| Formula | Symmetry | System | Theory | E_surf [J/m²] |
|---|---|---|---|---|
| IrNiSi2 | Pmc21 | (010) surface, 17.9 Å film | PBE | 2.59 |
| Co-Fe compound CoFe | Cmmm | (010) surface, film thickness 12.1 Å | PBE | 2.26 |